Simulation summary

1. surface step Pt(COD)* + O* → Pt* + cyclo[CH(O)CH$_2$CH$_2$CHCHCH$_2$CH$_2$CH]* on Pt(111), cod: 1,5-cyclooctadiene: rev-vdW-DF2 (remark: the saddle is only one stage's, and another may be higher; DFT didn't follow the whole path) r(Pt···C) of the scissile bond in the transition structure 2.62 angstrom, C–O distance in the transition state, forming bond 1.43 angstrom, absolute value of the transition-state imaginary frequency, frozen slab 142 cm⁻¹, net Bader charge on the adsorbate in the activated complex -0.27 e, zero-point vibrational energy correction to the forward reaction barrier -0.06 eV